Computed values

Crystal, Space group, System, Functional, Maximum local spin moment [μB]
NaV4Cr3O12, No. 1, -, PBE+U, 3.680
Na2Mn2PAs, No. 99, AFM stacking of FM (100) layers, r2SCAN, 3.596